DFT results

When an O atom (bonded to 2 Ga and 2 Zn; 3.20 Å from the defect) at interstitial H (charge -1; as H on metal; nearest metals Zn at 1.7 Å, In at 2.0 Å, Ga at 2.4 Å, Zn at 3.0 Å and Ga at 3.1 Å) in amorphous InGaZnO4 (cooled at 3 K/ps) is calculated with HSE06 on r2SCAN geometries (remark: such values missed their lab check; a learned potential made the glass; usually not the lowest form at this charge), the quadrupole coupling C_Q of ¹⁷O is -2.47 MHz.